{"compound": "(0001) surface of α-Al2O3, hydroxylated with 15.3 bridging OH per nm²", "system": "reaction O-GaMe2* + H2O → O-GaMe(OH)* + CH4 (co-reactant's ligand exchange; following O-H* + GaMe3 → O-GaMe2* + CH4; the grafted Ga is bonded to one O and one OH of the surface), simulation cell of area 1.37 nm²", "method": "r2SCAN+rVV10", "remark": "not checked against measurements", "reaction energy (from the separated reactants to the separated products) [eV]": -0.82, "reaction energy (from the separated reactants to the separated products, at the best site found) [eV]": -1.19, "reaction energy (from the separated reactants to the adsorbed products, before desorption) [eV]": -1.06, "desorption energy of the gaseous product [eV]": 0.24}
{"compound": "diamond cubic Si", "system": "complex of tellurium on a lattice site and antimony on a lattice site (Te_Si–Sb_Si), charge 0, spin 1/2, about C3v symmetry, nucleus: Si with 4 Si at 2.35 to 2.36 Å, 3.87 Å from the atom with the most spin, mean of 3 alike", "method": "DFT-HSE06", "remark": "the cell is far too small for this state; the isotropic part lacks core polarization", "isotropic ²⁹Si hyperfine coupling a [MHz]": -8.89, "axial ²⁹Si hyperfine coupling b (A∥ = a + 2b) [MHz]": -0.82}
{"compound": "the reaction Ni(CO)4* → Ni(CO)3* + CO* on Al/Ni-terminated NiAl(110) precovered with 4.3 CO per nm²", "system": "0.94 nm² cell", "method": "r2SCAN+rVV10//rev-vdW-DF2", "remark": "the same calculation in rev-vdW-DF2 missed its lab check on clean surfaces' barriers; an adsorbed state may be short-lived; it may split as it lands", "activation barrier from the adsorbed reactant [eV]": 0.00}
{"compound": "H_i in a-In-Sn-O (In:Sn = 5:1)", "system": "defect charge -1, H bridging Sn and In at 1.79 and 1.95 Å respectively, H to nearest O 2.40 Å", "method": "DFT-r2SCAN", "remark": "a learned potential made the glass; this method's wavenumbers just missed their lab check", "highest harmonic wavenumber of H [cm-1]": 1728, "Bader charge of H [e]": -0.45}
{"compound": "CF2 adsorbed on 4H-SiC(000-1), with one H on each top C atom", "system": "coverage 1.02 per nm², intact", "method": "RPBE-D3//r2SCAN+rVV10", "remark": "not checked against measurements; at best metastable, as a reacted form is lower in r2SCAN+rVV10", "adsorption energy (negative if bound) [eV]": -0.13}
{"compound": "Al2Pt", "space_group": "#225", "system": "freestanding [110]-oriented nanowire, 1.05 nm in diameter,, 21 atoms/cell, cell formula Al14Pt7, 300 K, I ∥ wire axis", "method": "RPBE on rescaled r2SCAN geometries", "remark": "not checked against measurements; partly reconstructed from the ideal cut", "ballistic conductance [G₀]": 6.27, "ballistic conductance per cross-sectional area [×10¹⁵ S/m²]": 0.549, "ratio to the bulk's ballistic conductance per area": 0.635, "ratio to the bulk's conductivity (at the same constant relaxation time)": 0.552}
{"compound": "added P atom in a-Ta50Si20N30", "system": "initial guess: largest voids, structure relaxed, mean across sites", "method": "RPBE on r2SCAN geometries", "remark": "the same calculation in r2SCAN missed its lab check; a learned potential made the glass; the glass settled further at some sites; single hops understate the barrier to diffusion", "barrier of the easiest single hop [eV]": 1.22, "solution energy at the easiest hop's saddle (against bulk P) [eV]": 1.31}
{"compound": "amorphous In-Zn oxide (In:Zn = 5:1)", "system": "In atom (bonded to 6 O at 2.10 to 2.37 Å), defect-free, quenched sample 6", "method": "LAK on r2SCAN geometries", "remark": "such values missed their lab check, which had only other elements; a learned potential made the glass", "quadrupole coupling C_Q of ¹¹⁵In [MHz]": 172}
{"compound": "monoclinic HfO2", "space_group": "P21/c", "system": "Si on Hf's site next to a vacancy of Hf, charge -3, C1 symmetry", "method": "HSE06 at r2SCAN's lattice", "mean distance from Si to 2 O neighbours (for the defect's Si) [Å]": 1.580}
{"compound": "P21/c monoclinic phase of HfO2 with Y dopants on 6.25% of cation sites and V co-dopants on 6.25%", "system": "0 GPa, Hf28Y2V2O64 quasirandom supercell, single configuration", "method": "r2SCAN+rVV10", "mean Born effective charge of Y [e]": 3.99, "mean Born effective charge of Hf [e]": 5.19, "mean Born effective charge of V [e]": 5.55, "mean Born effective charge of O [e]": -2.57}
{"compound": "monoclinic O2Zr", "space_group": "#14", "system": "tantalum-on-zirconium substitution (Ta_Zr), net spin moment: 0 μB for charge +1, 1 μB for charge 0", "method": "DD-r2SCAN", "remark": "such values missed their lab check", "relaxation energy (charge +1, from the geometry of charge 0) [eV]": 0.89, "Huang Rhys factor (charge +1, from the geometry of charge 0)": 14, "effective phonon energy (charge +1, along the +1/0 configuration coordinate) [meV]": 58, "relaxation energy (charge 0, from the geometry of charge +1) [eV]": 0.81, "Huang Rhys factor (charge 0, from the geometry of charge +1)": 13, "effective phonon energy (charge 0, along the +1/0 configuration coordinate) [meV]": 55}
{"compound": "(101) surface of α-cristobalite SiO2 with 4.9 Q³ silanols/nm²", "system": "band of the bend of OH bonded to Si (mixed with the Si-O stretch of OH bonded to Si; motion of the slab's own bonds; 2 modes per cell) at the reacting site before the step O-H* + SiMe3(OMe) → O-SiMe2(OMe)* + CH4, simulation cell of 1.6 nm²", "method": "r2SCAN+rVV10", "remark": "such values missed their lab check in r2SCAN+rVV10", "harmonic wavenumber (intensity-weighted mean) [cm-1]": 982}
{"compound": "reaction Ti(CH3)Cl3* → Ti(CH2)Cl3* + H* on Al-terminated γ-TiAl(110) precovered with 8.8 CH3 per nm²", "system": "A = 1.37 nm²", "method": "rev-vdW-DF2", "remark": "this method missed its lab check on clean surfaces' barriers; the layer has a lower arrangement that the search missed; the surface itself rearranges; the search may have missed a lower arrangement of the layer; may include a further rebuilding of the surface; the layer is metastable; only an estimate, as no saddle converged", "energy of the transition state less that on the clean surface, both relative to the gas [eV]": 1.07}
{"compound": "reaction MoH(Cp)* → MoH* + (Cp)* on Mo/Si-terminated tetragonal MoSi2(110)", "method": "optB88-vdW//rev-vdW-DF2", "remark": "this method puts whole depositions too far uphill", "reaction energy (each species adsorbed separately) [eV]": 2.24}
{"compound": "V_Si near the interface of HfO2/SiO2 on Si(001)", "system": "interface 1: upper (001) face of Si next to SiO2, distance into Si: 7.2 Å, site coordination: 4 Si", "method": "DFT-r2SCAN", "remark": "one site in one model; shallow levels aren't counted; a nearby site is lower; a lower state of another sort isn't counted; the defect moves or rebonds away from this site", "stable charge with the Fermi level at the VBM of Si [e]": 1, "stable charge with the Fermi level at the CBM of Si [e]": -2}
{"compound": "[Rh(NH3)6]³⁺ in aqueous solution", "system": "S = 0 state in an octahedral environment", "method": "B3LYP-D4/C-PCM with 12 explicit outer waters", "mean bond length from Rh to ammonia [Å]": 2.087, "number of hydrogen bonds donated to the outer waters": 11, "number of hydrogen bonds accepted from the outer waters": 0.00}